Computed values

| Formula | Symmetry | Method | Average distance between Ga and its 8 nearest neighbours [Å] |
|---|---|---|---|
| La3Y3Zn3Al2Ga | Imm2 | r2SCAN | 3.178 |